Calculated properties

Within LDA, Mn2Al in I4/mmm (remark: doubtful: it includes the strain energy of another functional's geometry) is found to have an energy of formation of -0.31 eV/atom.
Be6Hg2Mg3ZnTe12 in Cm was studied in GGA-PBEsol, where its energy of formation equals -0.35 eV/atom.